| formula | space group | case | method | result |
|---|---|---|---|---|
| GaHf₂In₄ | P4/mbm | (100) slab, film thickness 10.0 Å | r2SCAN meta-GGA | theoretical band gap 0.00 eV |
| Pt₂RhRu₃ | P3m1 | (112̄0) slab, film thickness 5.4 Å | HSE06 hybrid DFT | theoretical band gap 0.00 eV |
| Ag₈TiZr | C2/m | - | r²SCAN+D3(BJ) | volume 17.2 Å³ per atom |
| ThCr2Si2-type Co₂LaSi₂ | - | neutral V(Si), 25-atom supercell | rMS-RPBEl | density of states within about 0.4 eV of the Fermi level 0.655 states/eV per atom |
| Al₃Mo₅ | I4/mcm | - | EAM (force field) | lowest optical phonon at the zone centre (negative if imaginary) 106.0 cm⁻¹ |
| Al₄Co₂PtRu | R3̄m | (112̄0) slab, film thickness 10.3 Å | HSE06 hybrid DFT | theoretical band gap 0.00 eV |
| At₃In | C2/m | atomically thin sheet, N = 2 layers | HSE06+D3 | theoretical band gap 2.05 eV |
| I₂O₁₅S₄ | P1 | Se(I) (site 1 of 2), with 25% selenium | PBE0-1/3 | theoretical gap between filled and empty levels 3.628 eV; net spin moment of the cell 1 μB |